{"formula": "Mg2O4Si", "sg": "No. 36", "case": "Ca_Mg (4-fold site), on 1 of 12 sublattice sites", "xc": "LDA", "remark": "doubtful: it includes the strain energy of another functional's geometry", "substitutional energy [eV]": -0.61}
{"formula": "Ba2CuPtSb2", "sg": "No. 187", "case": "Sn_Sb (next to 3 Pt), on 1 of 8 sublattice sites", "xc": "MACE-MPA-0 (machine-learned potential)", "substitutional energy [eV]": 0.60}
{"formula": "Cu3KNa2P2", "sg": "No. 166", "case": "Sr_Na, on 1 of 8 sublattice sites", "xc": "GGA-PBEsol", "substitutional energy [eV]": -0.64}
{"formula": "Zr3Ti5N8", "sg": "F222", "case": "P substituting for N (site 2 of 5), 1 in 16", "xc": "HSE", "substitutional energy [eV]": 3.62}